Computed values

vdW-DF gives the (010) surface of V-Ru compound V2Ru in #63 (12.6 Å film) a density of states within about 0.2 eV of the Fermi energy of 0.919 states/eV per atom.
MACE-MPA-0 (machine-learned potential) gives the (001) surface of ScNi8P2 in C2/m (20.2 Å film) a surface formation energy of 2.1 J/m^2.
r2SCAN+D3(BJ) gives Br at the S position (site 1 of 4) in TiMo3S4Se4 in #156 (1 in 16) an energy of substitution of 1.3 eV.
rigid-ion Morse (force field) gives the (001) surface of NiSiO3 in C2/c (4.9 Å film) (remark: doubtful: the cells may differ in a second way, such as a distortion that only some of them made, so their differences needn't come from the stated change) a surface formation energy of 1.5 J/m^2.
HSE06+D3(BJ) predicts that Ge at the S position (site 2 of 3) in zirconium sulfide (ZrS3) in #11 (1 in 24) (remark: doubtful) has a computed widest band gap in the vicinity of the Fermi level of 0.877 eV. Measurements on undoped ZrS3 (monoclinic, P21/m) find an optical gap of 2.17 eV (single crystal, optical transmission).
PBEsol gives the (10-10) surface of nickel hydride (Ni2H) in #164 (10.9 Å film) an E_vac − EF of 4.6 eV.
r²SCAN predicts that the (100) surface of La-Zn-Ga compound La3Zn2Ga in #65 (10.5 Å film) has a surface formation energy of 0.8 J/m^2.
MACE-MPA-0 (machine-learned potential) gives the (010) surface of cesium lead zinc sulfide (Cs2PbZn2S4) in #12 (4.0 Å film) a surface formation energy of 0.2 J/m^2.
SCAN+rVV10 predicts that the (010) surface of barium gold bismuth selenide (BaAuBiSe3) in #11 (4.2 Å film) (remark: doubtful: it includes the strain energy of another functional's geometry) has a surface formation energy of 0.5 J/m^2.
WC predicts that zinc blende MgS has a computed band gap Eg of 3.3 eV.
r2SCAN+D3(BJ)-ATM predicts that a neutral In monovacancy (next to 12 Cu, 1 In and 3 Sn) in Cu-In-Sn compound Cu8In3Sn in #156 (36-atom cell, from the pure elements) has an E_f of 0.3 eV.
PBEsol gives a neutral Cd-on-Zn antisite defect (site 3 of 3) in ordered Cd0.375Hg0.25Zn0.375S in #156 (48-atom cell, from the pure elements) an E_f of 0.2 eV.
r2SCAN+D3(BJ) gives Ta substituting for Mo in ZnTeMoO6 in P21212 (1 in 4) a lattice parameter a of 5.013 Å, a b of 5.185 Å, a unit cell dimension c of 8.858 Å, a mean distance between the dopant and its 4 nearest neighbours of 1.871 Å and a volumetric strain based on volume per atom of -1.098 %.
PBEsol+DMFT predicts that palladium gallium oxide (PdGaO2) in #194 has a largest paramagnetic-state d-shell local moment at long times of 0.086 μB and a largest unscreened (instantaneous) d-shell local moment of 0.884 μB.
PBEsol gives RbCdSbBr5Cl in #1 an E_form of -1.1 eV atom⁻¹.
PBEsol predicts that the (0001) surface of Ir-Co-Al compound Ir2CoAl4 in #166 (13.3 Å film) has an E_vac − EF of 4.5 eV.